amorphous form of InGaZnO4, Ga atom (neighbours O at 1.89, 1.94, 1.97 and 2.00 Å; H at 1.59 Å; nearest metal Ga at 2.79 Å; 1.59 Å from the defect) at interstitial H (charge -1; as H on metal; nearest metals Ga at 1.6 Å, Zn at 1.8 Å, Ga at 2.9 Å, In at 3.0 Å and Ga at 3.2 Å) / HSE06 ΔSCF on r2SCAN geometries (remark: not checked against measurements; a learned potential made the glass; usually not the lowest form at this charge; without the cell's charged background, about 0.2 eV higher per unit of positive charge) / Ga 2p binding energy relative to the average for gallium in the defect-free film: -0.14 eV